Simulation summary

SrAg2Se2 (P-3m1) was studied in HISS+SOC, where its Debye temperature ΘD from the average sound velocity equals 218.4 K.